{"formula": "H2S/bixbyite-In2O3(111) (clean surface)", "case": "coverage 0.56 per nm², intact", "xc": "r²SCAN+rVV10", "remark": "at best metastable, as a reacted form is lower in r2SCAN+rVV10", "shortest bond from adsorbate S to surface In [Å]": 2.82, "shortest hydrogen bond (S-H···O, from the adsorbate's H to the acceptor) [Å]": 2.29, "largest change in S-H bond length on adsorption [Å]": 0.013}